{"compound": "CdPSe3/MoSi2N4 vdW heterojunction", "method": "HSE06 with r2SCAN's spin-orbit shift", "theoretical Eg(bottom layer) [eV]": 2.396, "theoretical Eg(top layer) [eV]": 2.368}
{"compound": "Cs2SnCl6 (111) deposited on Sb2Te3 (0001)", "method": "r2SCAN+rVV10", "separation work [J/m²]": 0.19, "closest atomic contact across the interface [Å]": 3.79, "interfacial dipole shift [eV]": -0.23}
{"compound": "IrGe (101) deposited on InSe (0001) (P-6m2)", "method": "r2SCAN+rVV10", "closest atomic contact across the interface [Å]": 2.56, "interfacial dipole shift [eV]": 0.50}
{"compound": "V2GaC (0001) deposited on RbAgO (101)", "method": "r2SCAN+rVV10", "remark": "this method failed a lab check: work of separation", "separation work [J/m²]": 2.27}
{"compound": "HfCo2/ZnO (0001) Schottky contact", "method": "DFT-r2SCAN", "areal energy density of the interface [J/m²]": -2.57}
{"compound": "Re (0001) deposited on α-cristobalite-structured SiO2 (001)", "method": "r2SCAN+rVV10 with HSE06 band edges", "remark": "the interface didn't stay intact", "n-type SBH [eV]": 3.33}
{"compound": "HfOs/Si (100) Schottky contact", "method": "r2SCAN with HSE06 band edges", "remark": "this method failed its lab check", "n-type SBH [eV]": 0.33, "p-type SBH [eV]": 0.79}
{"compound": "W (110) deposited on Ta3N5 (011)", "method": "r2SCAN+rVV10", "interface distance d_int [Å]": 1.12}
{"compound": "cubic CdS (100) deposited on RuS2 (100)", "method": "r2SCAN+rVV10", "separation work [J/m²]": 1.02, "closest atomic contact across the interface [Å]": 2.60, "interfacial dipole shift [eV]": -0.95}
{"compound": "FeOs gate electrode on a-SiO2", "method": "r2SCAN with HSE06 band edges", "remark": "a learned potential made the glass; doubtful", "p-type SBH [eV]": 4.644}
{"compound": "TiN (100)–1L ZrS2 interface", "method": "r2SCAN+rVV10", "work of adhesion W_adh for rigid separation [J/m²]": 1.045, "vertical distance between the monolayer and the surface [Å]": 2.741, "work function Φ of the contact [eV]": 2.917, "vacuum level shift on adding the 2D layer [eV]": 2.323}
{"compound": "Ccce AuSn4(010) on P42/mnm CoF2(110)", "method": "r2SCAN+rVV10 with HSE06 band edges", "remark": "this method failed a lab check: a barrier's change between two metals on one substrate", "n-type SBH [eV]": 2.03, "p-type SBH [eV]": 2.94}
{"compound": "ZrSiTe–1L phosphorene interface", "method": "r2SCAN+rVV10 with HSE06 band edges", "remark": "this method failed a lab check: a barrier's change between two contacts, against spectra", "n-type SBH [eV]": 0.971, "p-type SBH [eV]": 0.546}
{"compound": "F-43m CdS(110) on P212121 BaSiO3(001)", "method": "r2SCAN+rVV10", "separation work [J/m²]": 0.49, "closest atomic contact across the interface [Å]": 2.21, "interfacial dipole shift [eV]": 1.79}
{"compound": "a-P0.8Sc0.2O2.3/GaN", "method": "dielectric-dependent PBE0", "remark": "a learned potential made the glass", "theoretical Eg (insulator) [eV]": 8.855}
{"compound": "IrO2 (110) deposited on CuPN2 (101)", "method": "r2SCAN+rVV10", "remark": "this method failed a lab check: work of separation", "separation work [J/m²]": 1.39}
{"compound": "Pm-3m LaCd(111) on R-3c CaCO3(10-14)", "method": "r2SCAN+rVV10 with HSE06 band edges", "remark": "this method failed a lab check: a barrier's change between two metals on one substrate", "n-type SBH [eV]": 1.96, "p-type SBH [eV]": 5.17}
{"compound": "VN (100)/Ba2CaWO6 (001) contact", "method": "r2SCAN+rVV10 with HSE06 band edges", "remark": "this method failed a lab check: a barrier's change between two metals on one substrate", "n-type SBH [eV]": 0.86, "p-type SBH [eV]": 3.38}
{"compound": "BaMg2As2 (0001)/Ga2AsP (100) [zincblende (110)] stack", "method": "r2SCAN+rVV10 with HSE06 band edges", "VBO (film relative to the substrate) [eV]": -0.27, "CBO (film relative to the substrate) [eV]": -0.46}
{"compound": "amorphous Al0.5Ga0.5O1.09N0.27 on Ge", "method": "r2SCAN with hybrid band edges", "remark": "a learned potential made the glass; this method failed its lab check", "CBO (insulator relative to the semiconductor) [eV]": 0.91, "VBO (semiconductor relative to the insulator) [eV]": 3.332}
{"compound": "AlAsSb (56.25% Sb)/InAlAs (81.25% In) heterojunction on a (110) InP substrate", "method": "HSE06 with spin–orbit coupling", "CBO (second layer relative to the first layer) [eV]": -0.679, "VBO (first layer relative to the second layer) [eV]": 0.053, "theoretical Eg(first layer) [eV]": 1.399, "theoretical Eg(second layer) [eV]": 0.773}
{"compound": "WIr/AlGaAs2 (110) Schottky contact", "method": "r2SCAN with HSE06 band edges", "remark": "this method failed its lab check", "n-type SBH [eV]": 0.78, "p-type SBH [eV]": 0.96}
{"compound": "SrHfO3/AgNbO3 heterojunction on a (001) NdScO3 substrate", "method": "a dielectric-dependent hybrid with spin–orbit coupling", "remark": "this method failed a lab check: barrier for electrons", "CBO (second layer relative to the first layer) [eV]": -2.832}
{"compound": "crystalline Nb3MoC4 gate electrode on a-HfO2, interfacial oxygen 7 nm⁻²", "method": "r2SCAN with HSE06 band edges", "remark": "a learned potential made the glass; doubtful", "p-type SBH [eV]": 3.331}
{"compound": "cubic GaN (111)A/Ca2SnO4 (010) stack", "method": "r2SCAN+rVV10 with HSE06 band edges", "VBO (film relative to the substrate) [eV]": 1.13, "CBO (film relative to the substrate) [eV]": -0.34}
{"compound": "AlN/Al0.75Ga0.25N on Al0.75Ga0.25N(0001)", "method": "HSE06 with spin–orbit coupling", "remark": "this method failed a lab check: barrier for holes", "VBO (first layer relative to the second layer) [eV]": -0.126}
{"compound": "Ar (111)/AlF3 (0001) stack", "method": "r2SCAN+rVV10 with HSE06 band edges", "VBO (film relative to the substrate) [eV]": 2.45, "CBO (film relative to the substrate) [eV]": 2.12}
{"compound": "SiC (110) (F-43m) deposited on Ag3PO4 (110)", "method": "r2SCAN+rVV10", "separation work [J/m²]": 2.46, "closest atomic contact across the interface [Å]": 1.70, "interfacial dipole shift [eV]": 1.07}
{"compound": "a-Ti2Y2O7/GaN", "method": "r2SCAN with hybrid band edges", "remark": "a learned potential made the glass", "VBO (semiconductor relative to the insulator) [eV]": 1.05}
{"compound": "largely disordered Ir3Pb gate electrode on a-Al2O3", "method": "DFT-r2SCAN", "remark": "a learned potential made the glass; this method failed its lab check", "gate electrode EWF [eV]": 4.693}
{"compound": "BiF3 (100)/GeS (100) stack", "method": "r2SCAN+rVV10 with HSE06 band edges", "VBO (film relative to the substrate) [eV]": -2.92}
{"compound": "As2Te3 (100)/LaBO3 (100) stack", "method": "r2SCAN+rVV10 with HSE06 band edges", "VBO (film relative to the substrate) [eV]": 2.25, "CBO (film relative to the substrate) [eV]": -3.82}